DFT results

MnFePtGa [F4̄3m, No. 216] was studied in r2SCAN meta-GGA (remark: doubtful), where its formation energy equals -0.3 eV per atom.
Within r2SCAN meta-GGA, SrRuFeB₂ [I4̄m2, No. 119] is found to have a formation energy of -0.3 eV per atom.